Simulation summary

Task: estimate the HSE result for C16H14Cl2N4OZn (P-1).
Answer: calculated bandgap 4.47 eV